First-principles data

Compound & Space group & Case & experiment & Theory & Remark & Result \\
\hline
AlV$_8$Ge$_2$ & C2/m & - & - & MACE-MPA-0 (machine-learned potential) & without LO-TO splitting & top zone-centre optical mode 327 1/cm \\
PtFeMnTi(110) surface & F-43m & 6.4-Å-thick slab & - & optPBE-vdW & doubtful & net magnetization 1.07 μB/atom \\
Ta$_4$HfC$_5$(100) surface & I4/m & 10.6-Å-thick slab & - & PET-OMat-S (machine-learned potential) & - & surface energy per unit area 1.93 J/m² \\
ZnCa$_3$ & Cmcm & substitutional Hf on the Ca site (HfCa) (6-fold site), 1/18 substitution & - & r2SCAN meta-GGA & doubtful & substitution energy E$_{sub}$ 1.54 eV \\
Rh2MnSe6 & P-1 & - & - & PBEsol+DMFT & - & largest long-lived d-shell local moment in the paramagnetic state 1.868 μ_B; highest instantaneous on-site magnetic moment of the d electrons 2.488 μ_B; effective mass enhancement 2.926 \\
CrWMn2Rh12 & I4/mmm & - & - & DFT (PBEsol) & - & DOS within ~0.4 eV of E$_F$ 0.929 states/eV per atom; spin polarization P close to the Fermi level 30.81 %; largest atomic spin magnetic moment 3.101 μ_B; formation energy referenced to the P4/mmm phases of CrMnRh$_6$ and WMnRh$_6$ 2.952 meV atom⁻¹ \\
CaWO4 & C2/c & Zr substituting for Ca, 1 in 4 & - & AM05 & doubtful: the moment doesn't fit the electron count, so bands are partly filled on this k-mesh & computed largest energy gap near the Fermi level 3.063 eV; computed occupied-unoccupied gap 0.000 eV \\
Cr$_2$V & Cmcm & - & - & DFT-LDA & - & computed energy gap 0.00 eV \\
Mn$_2$LaSiN(100) surface & Cmcm & 7.6-Å-thick slab & - & DFT (PBEsol) & not the ground state & surface energy per unit area 1.96 J/m² \\
scheelite-type VLuO$_4$ & - & substitutional Ge on the O site ($\mathrm{Ge_{O}}$), 1/16 substitution & - & DFT (PBEsol) & doubtful: differences from other cells or methods may come from unequal k-meshes, smearings or other settings & largest atomic spin magnetic moment 1.028 μ_B \\
CuPdHf(110) surface & P4/mmm & 7.1-Å-thick slab & - & HSE06 hybrid DFT & - & work function 4.22 eV \\
double perovskite PtLa$_2$MgO$_6$ & - & - & - & EV93 & - & hole effective mass m$_h$* harmonically averaged over directions 2.125 m₀ \\
Zr2Zn3Al3 & Pmmm & neutral Zr-on-Zn antisite (next to 4 Al, 4 Zn and 4 Zr), 32-atom cell & - & r2SCAN meta-GGA & - & mean outward relaxation of the nearest neighbours around the defect 0.072 angstrom; maximum atomic displacement in the host lattice 0.105 angstrom \\
Ag$_6$LaBa$_2$(10-10) surface & P6/mmm & 14.4-Å-thick slab & - & AM05 & - & work function 2.18 eV \\
Ni$_2$TaMg & P4/mmm & substitutional Zr on the Ta site (ZrTa), 1/8 substitution & - & DFT (PBEsol) & - & DOS within ~0.4 eV of E$_F$ 0.697 states/eV per atom \\
2H delafossite CuYO$_2$ & - & substitutional Ir on the Cu site (IrCu), doped with 25% iridium & undoped CuYO2 (phase not stated): optical gap 3.5 eV & r²SCAN+SOC & doubtful: the moment doesn't fit the electron count, so bands are partly filled on this k-mesh & computed largest energy gap near the Fermi level 0.693 eV; computed occupied-unoccupied gap 0.000 eV \\
IrRu$_5$Ti$_6$ & Immm & - & - & DFT (PBEsol) & - & DOS within ~0.4 eV of E$_F$ 0.477 states/eV per atom; isotropic shear modulus μ (Hill approximation) 116.3 GPa; modulus of elasticity (Hill average) 300.0 GPa; Poisson's ratio from the Hill-averaged bulk and shear moduli 0.290; longitudinal acoustic velocity (polycrystalline average) 6.396 km/s; v$_t$ (polycrystal) 3.478 km/s \\
Ni$_4$Co & C2/m & - & - & r²SCAN-L & doubtful: it includes the strain energy of another functional's geometry & ΔE$_f$ 0.01 eV atom⁻¹ \\
Fe$_5$Sb$_4$(110) surface & I4/m & 19.6-Å-thick slab & - & DFT (PBEsol) & - & net magnetization 0.94 μB/atom \\
ZnS & P3m1 & - & - & r2SCAN meta-GGA & - & unit-cell edge length a 3.808 angstrom; c lattice constant 24.94 angstrom \\
Ge$_5$Si$_2$ & Cm & substitutional B on the Si site (BSi) (site 3 of 4), 1/12 substitution & - & PET-OMat-S (machine-learned potential) & - & substitution energy E$_{sub}$ 0.95 eV \\
Al$_3$Ir & P6$_3$/mmc & - & - & DFT (PBEsol) & - & DOS within ~0.2 eV of E$_F$ 0.238 states/eV per atom \\
CuAu$_3$ & R-3m & - & CuAu3 (phase not stated): formation enthalpy -16.1 kJ/mol, or -0.0417 eV/atom (298 K) & HSE06 hybrid DFT & doubtful: it includes the strain energy of another functional's geometry & ΔE$_f$ -0.02 eV atom⁻¹ \\
ordered In$_{0.75}$Ga$_{0.25}$P$_{0.25}$As$_{0.75}$ & P1 & substitutional C on the As site (CAs) (next to 4 In), 1/12 substitution & - & PET-MAD-S 1.6+D3(BJ) (machine-learned potential) & - & substitution energy E$_{sub}$ 2.72 eV \\
Sc$_5$Si$_2$Te$_2$ & - & (001)-oriented slab, slab thickness of about 11 Å, indexed in the ordered cell, Sc atoms nearest the surface replaced with Ga & - & DFT (PBEsol) & - & work function 4.19 eV \\
HgK$_2$Cl$_4$(010) surface & C2/m & 10.4-Å-thick slab & - & r2SCAN meta-GGA & - & surface energy per unit area 0.14 J/m² \\
V3B2 & P4/mbm & F substituting for B, 1 in 12 & - & DFT-LDA & doubtful: it includes the strain energy of another functional's geometry & substitution energy E$_{sub}$ 0.79 eV \\
Pd$_2$SrP$_4$(100) surface & I4/mmm & 6.9-Å-thick slab & - & mBEEF & doubtful & work function 4.43 eV \\
tetragonal GeP & - & neutral Ge antisite on the P site (GeP), cell size N$_{atoms}$ = 32 & - & HSE06 hybrid DFT & - & DOS within ~0.4 eV of E$_F$ 0.214 states/eV per atom \\
ordered ZnS$_{0.25}$Se$_{0.25}$Te$_{0.5}$ & I-42m & - & - & TASK & - & average electron effective mass 0.20 m₀ \\
Cu$_3$Ni$_8$(100) surface & C2/m & 7.5-Å-thick slab & - & HSE06 hybrid DFT & - & DOS within ~0.2 eV of E$_F$ 0.231 states/eV per atom; spin polarization P close to the Fermi level -1.58 %; largest atomic spin magnetic moment 1.123 μ_B \\
YPd3Ga4 & P4/mmm & Ag substituting for Pd (8-fold site), 8.33% Ag & - & r2SCAN meta-GGA & - & unit-cell edge length a 4.072 angstrom; c lattice constant 8.780 angstrom; average bond length at the dopant site (8 nearest neighbors) 2.621 angstrom; volumetric strain based on volume per atom 0.484 % \\